Calculated properties

PET-OMAD-S (machine-learned potential) gives orthorhombic Pb3S2Se (#71) a polycrystalline shear modulus in the Voigt-Reuss-Hill approximation of 24.03 GPa, a Young's modulus (Voigt–Reuss–Hill average) of 62.40 GPa, a VRH Poisson's ratio of 0.298, a longitudinal acoustic velocity (polycrystalline average) of 3.244 km/s, a polycrystalline shear wave velocity of 1.739 km/s and a Debye temperature (elastic) of 193.6 K.
PET-OMat-S (machine-learned potential) gives trigonal HgZnS2 (#156) a volume per atom of 23.4 Å3/atom.
BLYP gives the (110) surface of MnPtSb (F-43m) (4.4 Å film) a density of electronic states g(E) within roughly 0.2 eV on either side of the Fermi level of 0.670 states/eV per atom, a spin polarization near the Fermi level of 54.04 % and a highest spin moment of any atom of 4.067 μ_B.
MACE-MPA-0+D3(BJ) (machine-learned potential) predicts that SnZnSe2 (R3m) has a lowest zone-centre optic mode frequency (negative when imaginary) of 29.80 cm⁻¹.
DFT (PBEsol) gives the (010) surface of AuCuIn8 (C222) (11.9 Å film) an electron work function of 4.10 eV.
DFT (PBEsol) gives a thin film exposing the (001) face of SnSb (approximately 9 Å thick, with Ge on the outermost Sn sites) an electron work function of 4.57 eV.
HSE06@PBE predicts that In3GaO6 (R3) has a calculated electronic band gap of 2.61 eV.
DFT (PBEsol) gives a neutral Br vacancy (next to 1 Li) in Cs4LiFeBr8 (P4/mmm) (28-atom cell) (remark: doubtful: the moment doesn't fit the electron count, so bands are partly filled on this k-mesh) a calculated largest energy gap near the Fermi level of 0.627 eV and a calculated energy gap between occupied and unoccupied states of 0.000 eV.
DFT (r2SCAN) gives a neutral vacancy on the C sublattice (site 5 of 5) in monoclinic HfTa2Nb2C5 (#8) (30 atoms/cell) a density of electronic states g(E) within roughly 0.4 eV on either side of the Fermi level of 0.330 states/eV per atom.
DFT (PBE) gives a 2D slab of Pb2Ge6S3Se5 an EA of 3.80 eV.
DFT (PBEsol) predicts that the (100) surface plane of tetragonal Au4NI (#119) (t_film = 7.2 Å) has an E_surf of 0.06 J m-2.
r²SCAN+D3(BJ) gives rhombohedral Ga3Al2P5 (#160) a calculated electronic band gap of 1.85 eV.